Calculated properties

formula & system & method & remark & harmonic wavenumber [cm-1] \\
\hline
a-SiO$_2$ with 4.1 surface OH sites per nm² & band of the bend of OH bonded to Si (mixed with the motion of the slab's own bonds; the higher in wavenumber of 2 such; one mode per cell) at the reacting site before the step O-H* + SiH2I2 → O-SiH2I* + HI, cell area 1.5 nm² & r²SCAN+rVV10 & such values missed their lab check in r2SCAN+rVV10; one small patch, and a learned potential made the glass; less sure, as it couples to atoms that were held & 868 \\